Calculated properties

- Co substituting on the Si site at the (211) twin interface in C11b-type WSi2, area per solute atom of 0.85 nm²: GGA-PBEsol (remark: not checked against measurements; the solute relaxes over 1 Å off that site) segregation energy from a substitutional site in bulk WSi2 (negative if bound) (most stable site) -2.46 eV
- P substituting for Si at the coincidence interface of tetragonal WSi2(110) with Si-terminated 3C-SiC(111), solute on the most compressed Si site, one per 0.71 nm², 4:9 cell match, 0.2° rotation, SiC strain -1.7% and -2.5%: r²SCAN (remark: not checked against measurements; an idealized interface, with no sites tried inside the SiC) segregation energy from a substitutional site in bulk WSi2 (negative if bound) -0.69 eV
- Al substituting for W at the coincidence interface of tetragonal WSi2(110) with Ti-terminated TiN(111), one solute atom per 0.71 nm², matched at 4:9 surface cells, rotated by 0.2°, TiN strained by 1.2% and 0.4%: GGA-PBEsol (remark: not checked against measurements; an idealized interface, with no sites tried inside the TiN) segregation energy from a substitutional site in bulk WSi2 (negative if bound) (most stable site) -2.15 eV